GaAlPAs [#156], +1% biaxial strain in the (0001) plane, other dimensions held; HSE06@PBE; theoretical band-gap energy 1.8 eV
MgCdZn2O4 [P3m1], -1.5% biaxial strain in the (0001) plane; HSE06@PBE; theoretical smallest direct gap 1.807 eV
As₂FeAlO₆ [#160]; GGA-PBEsol; mean atomic volume 12 Å3/atom
Hf₂Ti₂CrN₅ [#44]; GGA-PBEsol (remark: doubtful); highest spin moment of any atom 1.970 Bohr magnetons
HfGeO₄ [#65]; GGA-PBEsol; orientationally averaged effective hole mass (harmonic average) 1.659 m_0; Voigt–Reuss–Hill shear modulus 115.8 GPa; Young's modulus (Voigt–Reuss–Hill average) 297.1 GPa; Hill-averaged Poisson ratio 0.283; polycrystalline longitudinal sound velocity 6.922 km s⁻¹
TiRuNiAl [#99]; GGA-PBE; DOS near EF (about ±0.2 eV) 0.374 states/eV per atom
CaCo₄O₈ [#166]; optB86b-vdW; net magnetization 0.2 μB/atom
Sc₃AlO₆ [#8], +1.6% uniaxial strain along [010], other dimensions held; GGA-PBE; energy relative to the unstrained structure 2.441 meV/atom; uniaxial normal stress (compression negative) 4.562 GPa